Computed values

ZrV2Ga4 (I4/mmm), (110) surface, ending in ZrGa2 over Ga and, on the other side, ending in Ga over 2 V
functional: DFT-r2SCAN
average surface energy: 1.81 J/m2
mean tensile surface stress τ (in-plane average): 2.2 N/m

ZnTe (F-43m), Al on Zn's site next to a vacancy of Te
functional: DFT-r2SCAN
remark: the host may rearrange around Al_Zn–v_Te(-1); Al_Zn–v_Te can rearrange into a lower defect
(+1/-1) level relative to the valence band maximum: 1.05 eV

Al10 B12 Ba8 O41 (#2), K_Ba center, lattice site 2i, frac. coords [0.28, 0.45, 0.86]
functional: r²SCAN with HSE06 band edges
remark: further charges may be stable
0–0 transition energy for electron capture starting from charge state 0: 4.39 eV
lattice relaxation energy for electron capture by the 0 charge state: 1.77 eV
average phonon energy for electron capture in charge state 0: 79 meV
lower-bound estimate of the Huang–Rhys parameter S for electron trapping in charge state 0: 22.2
configuration-coordinate crossing-point barrier for electron capture by the 0 charge state: 0.97 eV
emission maximum assuming radiative electron capture by a center of charge 0: 2.62 eV

rock salt calcium monotelluride(110) slab (#225), half a plane of CaTe termination above CaTe
functional: r²SCAN+rVV10
outward displacement of the outermost Ca atoms relative to the slab centre: -0.29 Å
outward displacement of the outermost Te atoms relative to the slab centre: 0.03 Å

Ag1 K5 O2 S1 (#123), Sr_Ag center
functional: r²SCAN+rVV10 with HSE06 band edges
PL FWHM (300 K, hole capture, initial charge 0): 0.39 eV

tetragonal dimagnesium cobalt pentahydride(201) slab, 2 H (out of CoH4) termination above half a plane of Mg2H2, CoH2 (out of CoH4) and 2 Mg, from the bulk band edges
functional: DFT-r2SCAN
valence band maximum below the vacuum level: 3.58 eV

Ag2 Cd1 Se3 Si1 Te1 (#8), H_i center, defect formation energy minimized over growth conditions
functional: r²SCAN+rVV10 with HSE06 band edges
E_form at the VBM (q = +1): 0.96 eV
E_form at the VBM (q = -1): 2.50 eV

B1 Cl2 O3 Rb1 Zn2 (#155), Cl_O center, defect formation energy minimized over growth conditions
functional: r²SCAN with HSE06 band edges
E_form at the VBM (q = +1): -1.17 eV
E_form at the VBM (q = 0): 3.28 eV
E_form at the VBM (q = -1): 6.57 eV